Calculated properties

Formula  Space group  Functional  Result
TlGaF4  I-4m2  GW (G0W0 from PBE)  theoretical energy band gap 7.5 eV
SiGe  R3m  DFT (PBE)  hole effective mass m_h* harmonically averaged over directions 0.109 m0